MACE-MPA-0 (machine-learned potential) run on Mo2Co3Ag (P-6m2) finished: B0 = 178 GPa
DFT (PBEsol) run on orthorhombic Cu2LiRbBr4 (I222) finished: B0 = 11 GPa